Calculated properties

Compound; Symmetry; Functional; Result
IrBiCa₂O₈; Cmmm, orthorhombic; DFT-r2SCAN; "mean Bader basin volume (Ca) 11.6 Å³; mean Bader basin volume (Bi) 14.3 Å³; mean Bader basin volume (Ir) 10.3 Å³; mean Bader basin volume (O) 14.9 Å³"
Be₃Mg₂K₂F₁₂; P2₁3, cubic; DFT-r2SCAN; "mean Bader basin volume (K) 20.9 Å³; mean Bader basin volume (Mg) 4.4 Å³; mean Bader basin volume (Be) 1.3 Å³; mean Bader basin volume (F) 15.4 Å³"